{"compound": "AuPdSrGe₂", "space_group": "#119", "method": "DFT-r2SCAN", "absorption cross section per unit volume of a small sphere in water from 400 to 700 nm [μm²/μm³]": 22, "absorption cross section per unit volume of a small sphere in water from 700 to 1350 nm [μm²/μm³]": 8.6}
{"compound": "Ba2Sn4Bi5", "space_group": "C2/m", "method": "r2SCAN+rVV10", "absorption cross section per unit volume of a small sphere in water from 400 to 700 nm [μm²/μm³]": 16, "absorption cross section per unit volume of a small sphere in water from 700 to 1350 nm [μm²/μm³]": 3.9}
{"compound": "Hf₆Si₂B", "space_group": "#189", "method": "DFT-r2SCAN", "absorption cross section per unit volume of a small sphere in water from 400 to 700 nm [μm²/μm³]": 16, "absorption cross section per unit volume of a small sphere in water from 700 to 1350 nm [μm²/μm³]": 4.0}
{"compound": "Ca₉Sb₃N₂", "space_group": "#164", "method": "r2SCAN+rVV10", "absorption cross section per unit volume of a small sphere in water from 400 to 700 nm [μm²/μm³]": 7.6, "absorption cross section per unit volume of a small sphere in water from 700 to 1350 nm [μm²/μm³]": 6.3}
{"compound": "TlAuNa₄", "space_group": "#69", "method": "DFT-r2SCAN", "absorption cross section per unit volume of a small sphere in water from 400 to 700 nm [μm²/μm³]": 33, "absorption cross section per unit volume of a small sphere in water from 700 to 1350 nm [μm²/μm³]": 5.4}
{"compound": "NbSrTeO₆", "space_group": "#163", "method": "DFT-r2SCAN", "absorption cross section per unit volume of a small sphere in water from 400 to 700 nm [μm²/μm³]": 12, "absorption cross section per unit volume of a small sphere in water from 700 to 1350 nm [μm²/μm³]": 1.4}
{"compound": "Ag8Zn2Sn", "space_group": "P2/m", "method": "DFT-r2SCAN", "absorption cross section per unit volume of a small sphere in water from 400 to 700 nm [μm²/μm³]": 20, "absorption cross section per unit volume of a small sphere in water from 700 to 1350 nm [μm²/μm³]": 3.0}
{"compound": "GaBa₂SbAs", "space_group": "#11", "method": "r2SCAN+rVV10", "absorption cross section per unit volume of a small sphere in water from 400 to 700 nm [μm²/μm³]": 11, "absorption cross section per unit volume of a small sphere in water from 700 to 1350 nm [μm²/μm³]": 7.1}
{"compound": "Ti₄CN₃", "space_group": "#166", "method": "DFT-r2SCAN", "absorption cross section per unit volume of a small sphere in water from 400 to 700 nm [μm²/μm³]": 28, "absorption cross section per unit volume of a small sphere in water from 700 to 1350 nm [μm²/μm³]": 5.7}
{"compound": "Ta5Ga2Sb", "space_group": "Fmmm", "method": "DFT-r2SCAN", "absorption cross section per unit volume of a small sphere in water from 400 to 700 nm [μm²/μm³]": 12, "absorption cross section per unit volume of a small sphere in water from 700 to 1350 nm [μm²/μm³]": 4.8}
{"compound": "AlGa₂AgY", "space_group": "#119", "method": "DFT-r2SCAN", "absorption cross section per unit volume of a small sphere in water from 400 to 700 nm [μm²/μm³]": 14, "absorption cross section per unit volume of a small sphere in water from 700 to 1350 nm [μm²/μm³]": 4.8}
{"compound": "Nb₄SiB", "space_group": "#124", "method": "DFT-r2SCAN", "absorption cross section per unit volume of a small sphere in water from 400 to 700 nm [μm²/μm³]": 11, "absorption cross section per unit volume of a small sphere in water from 700 to 1350 nm [μm²/μm³]": 3.5}
{"compound": "Mn₂TaZr", "space_group": "#123", "method": "DFT-r2SCAN", "absorption cross section per unit volume of a small sphere in water from 400 to 700 nm [μm²/μm³]": 8.2, "absorption cross section per unit volume of a small sphere in water from 700 to 1350 nm [μm²/μm³]": 5.4}
{"compound": "MgCu2Ag", "space_group": "Pmmn", "method": "DFT-r2SCAN", "absorption cross section per unit volume of a small sphere in water from 400 to 700 nm [μm²/μm³]": 26, "absorption cross section per unit volume of a small sphere in water from 700 to 1350 nm [μm²/μm³]": 1.4}
{"compound": "Au₅AgCu₄", "space_group": "#123", "method": "DFT-r2SCAN", "absorption cross section per unit volume of a small sphere in water from 400 to 700 nm [μm²/μm³]": 30, "absorption cross section per unit volume of a small sphere in water from 700 to 1350 nm [μm²/μm³]": 1.3}
{"compound": "Pd₂IrMg₈", "space_group": "#71", "method": "DFT-r2SCAN", "absorption cross section per unit volume of a small sphere in water from 400 to 700 nm [μm²/μm³]": 22, "absorption cross section per unit volume of a small sphere in water from 700 to 1350 nm [μm²/μm³]": 4.0}